Simulation summary

tetragonal Hf<sub>4</sub>CoAg intermetallic in P4/mmm was studied in r2SCAN, where its DOS within ~0.2 eV of E<sub>F</sub> equals 0.537 states/eV per atom, its spin polarisation in the vicinity of the Fermi level equals 2.35 % and its maximum site-projected spin moment equals 1.286 μB. Within PBEsol, the (001) facet of orthorhombic TaPt<sub>2</sub> intermetallic in Cmcm (film 4.7 angstroms in thickness) is found to have a DOS within ~0.2 eV of E<sub>F</sub> of 0.669 states/eV per atom. A film, in (100) orientation, of CaZn<sub>2</sub>Al<sub>2</sub> intermetallic (≈8 Å thick, Al → Ge substitution at the outermost Al sites) was studied in HSE06 (remark: doubtful), where its DOS within ~0.2 eV of E<sub>F</sub> equals 0.274 states/eV per atom. monoclinic chromium hafnium carbide (Cr<sub>2</sub>Hf<sub>2</sub>C<sub>3</sub>) in C2/m was studied in PBEsol, where its DOS within ~0.2 eV of E<sub>F</sub> equals 0.607 states/eV per atom, its Voigt–Reuss–Hill shear modulus equals 144.7 GPa, its Young's modulus E in the Hill approximation equals 359.3 GPa, its VRH Poisson's ratio equals 0.242, its polycrystalline P-wave velocity equals 6.395 km/s and its transverse sound velocity v<sub>t</sub> of the polycrystalline aggregate equals 3.731 km/s. Within r2SCAN, TaNbCrFe in P4mm is found to have a DOS within ~0.2 eV of E<sub>F</sub> of 0.683 states/eV per atom, a Fermi-surface average of v<sub>F</sub> of 3.939 10⁵ m/s, a spin polarisation in the vicinity of the Fermi level of 4.60 % and a maximum site-projected spin moment of 1.659 μB. The (100) facet of orthorhombic calcium platinum germanide (Ca<sub>2</sub>Pt<sub>2</sub>Ge) in Fdd2 (film 9.7 angstroms in thickness) was studied in HSE06, where its DOS within ~0.2 eV of E<sub>F</sub> equals 0.437 states/eV per atom. The (10-10) facet of hexagonal LaIrSn intermetallic in P-62m (film 6.4 angstroms in thickness) was studied in SG4, where its DOS within ~0.2 eV of E<sub>F</sub> equals 0.765 states/eV per atom. The (110) facet of monoclinic scandium vanadium carbide (Sc<sub>2</sub>VC<sub>2</sub>) in C2/c (film 9.1 angstroms in thickness) was studied in r2SCAN, where its DOS within ~0.2 eV of E<sub>F</sub> equals 0.688 states/eV per atom.